Simulation summary

## amorphous SiO2 with 4.1 OH per nm², bis(1-dimethylamino-2-propoxo)nickel adsorbed on a full inhibitor layer of (dimethylamino)trimethylsilane (bound by SiMe3(NMe2) + H* → SiC3H9* + C2H7N; 2.8 per nm²), 1.45 nm² cell
transition-state theory on HSE06-D3(BJ)//r²SCAN+rVV10 results
remark: not checked against measurements; crowded by its periodic images; one patch of a glass that a learned potential made; the slab has a lower form; with estimated vibrations
log10 k$_{des}$ (k$_{des}$ in s⁻¹) for desorption of the intact molecule at 150 °C: 12.2